DFT results

compound  symmetry  theory  result
Ge7C  Imm2, No. 44  HSE03  computed ε(lowest unoccupied) − ε(highest occupied) 0.028 eV
SnSi3O8  P-4m2, No. 115  r2SCAN meta-GGA  effective mass of electrons 0.75 m0